Simulation summary

Task: estimate the MACE-MPA-0 (machine-learned potential) result for C incorporated on the N sublattice (C$_{N}$) (site 4 of 4) in HfN$_{6}$Zr$_{5}$ [Pmmm, orthorhombic] (on 1 of 12 sublattice sites).
Answer: substitution energy 1.2 eV

Task: estimate the PBEsol result for a neutral As interstitial (As$_{i}$) in ordered AlAs$_{0.5}$Sb$_{0.5}$ [P3m1, trigonal] (36 atoms per supercell, pure elements as reference).
Answer: energy of formation 1.8 eV

Q: What does optB86b-vdW give for a neutral Ti antisite on the vanadium site (Ti$_{V}$) in Co$_{2}$Si$_{2}$TiV [Pmn2$_{1}$, orthorhombic] (calculated in a cell of 24 atoms)?
A: The N(E) within ~0.4 eV of E$_{F}$ is 0.796 states/eV per atom.

Q: What does PBEsol give for AlN$_{3}$Sc$_{2}$ [Cmc2$_{1}$, orthorhombic]?
A: The average volume per atom is 12 Å^3/atom.